r2SCAN meta-GGA gives an In atom (bonded to 6 O; 3.62 Å from the defect) at an O vacancy holding one H (charge +1; as H on metal; the missing O was bonded to 1 In, 1 Ga and 2 Zn; nearest metals Zn at 1.7 Å, Zn at 1.9 Å, Ga at 2.2 Å, In at 2.5 Å and Zn at 3.1 Å) in a-InGaZnO4 at a low density of 4.75 g/cm³ (remark: such values missed their lab check, which had only other elements; a learned potential made the glass; the sign means little, as η is near 1) an indium-115 quadrupolar coupling C_Q of -176 MHz and an EFG asymmetry parameter η of 0.99.